DFT results

oxygen vacancy, amorphous InGaZnO4, 3 K/ps cooling, simulation cell of 168 atoms, sample ID 4, Fermi level at the conduction band bottom, energies vs. ½O2 / HSE06 (relaxed in HSE06) (remark: a learned potential made the glass; not checked against measurements) / E_form,min + E_mig (long-range), charge +2: 3.95 eV